Calculated properties

[GFN1-xTB (tight binding)] SnBi₂Se₂Te₂ (R3m, no. 160), +1.6% (0001) biaxial strain, out-of-plane dimension fixed (remark: without LO-TO splitting): highest zone-center phonon frequency = 197 cm⁻¹